## Ag2BeSnS4 (space group I-4)
r2SCAN meta-GGA results
electronic permittivity by r2SCAN: 6.66

## Ag₂MgSiTe₄ (space group I4̄, No. 82)
DD-r2SCANH with spin-orbit coupling results
excess of the least direct gap over the band gap by DD-r2SCANH: 0.00 eV

## TaMoN (space group P4/nmm, No. 129)
r2SCAN meta-GGA results
width of the hyperbolic range of photon energy: 0.44 eV
chroma C*: 10
lightness L*: 79
redness a*: 2
yellowness b*: 10
least plasma energy over polarisations: 2.05 eV

## MnGa₄ (space group Im3̄m, No. 229)
r2SCAN+DMFT at 600 K with a fixed double counting results
resistivity's change with a tenth of the assumed scattering rate: 70 %

## CaIrIn4 (space group Pmma)
r2SCAN meta-GGA results
formation energy: -0.47 eV/atom

## ordered Hf₀.₅Ti₀.₅N (space group P4/mmm, No. 123)
r2SCAN meta-GGA results
density: 9.90 g/cm³
energy above competing phases: 46 meV/atom
cohesive energy: 7.04 eV/atom
states at Fermi level: 0.40 per eV per atom

## MoTeS (space group P3̄m1, No. 164)
strained cells' stresses (r2SCAN+rVV10) results
longitudinal modulus, as AMSET was given it: 74 GPa

## Ca₂Bi₁₀O₁₇ (space group P1, No. 1)
r2SCAN+rVV10 results
density: 8.38 g/cm³
energy above competing phases: 38 meV/atom
cohesive energy: 4.29 eV/atom